crystal, case, functional, remark, result
gaseous GaEtCl2, name: dichloro(ethyl)gallium, G0W0@ωB97X-D3(BJ)//ωB97X-D3(BJ), not checked against measurements, "ionization energy of occupied level 14, counted from the highest, degenerate levels grouped 27.3 eV; ionization energy of occupied level 15, counted from the highest, degenerate levels grouped 27.3 eV"
gaseous GeF4(NMe3), name: tetrafluoro(trimethylamine)germanium, G0W0@ωB97X-D3(BJ)//ωB97X-D3(BJ), not checked against measurements, "ionization energy of occupied level 14, counted from the highest, degenerate levels grouped 21.5 eV; ionization energy of occupied level 15, counted from the highest, degenerate levels grouped 24.3 eV; ionization energy of occupied level 16, counted from the highest, degenerate levels grouped 30.4 eV; ionization energy of occupied level 17, counted from the highest, degenerate levels grouped 35.2 eV; ionization energy of occupied level 18, counted from the highest, degenerate levels grouped 36.4 eV"
gaseous SnMe3Ph, name: trimethyl(phenyl)tin, G0W0@ωB97X-D3(BJ)//ωB97X-D3(BJ), not checked against measurements, "ionization energy of occupied level 14, counted from the highest, degenerate levels grouped 19.3 eV; ionization energy of occupied level 15, counted from the highest, degenerate levels grouped 21.8 eV; ionization energy of occupied level 16, counted from the highest, degenerate levels grouped 22.3 eV; ionization energy of occupied level 17, counted from the highest, degenerate levels grouped 23.3 eV; ionization energy of occupied level 18, counted from the highest, degenerate levels grouped 26.1 eV"